According to DFT-r2SCAN, Y2NiGa12 (P4/nbm) has a ρ × λ (worst axis) of 54.8 ×10⁻¹⁶ Ω m².
According to DFT-r2SCAN, hexagonal Bi$_{3}$In$_{3}$Zr$_{10}$ (No. 189) has a ΔH$_{f}$ of -0.4 eV/atom.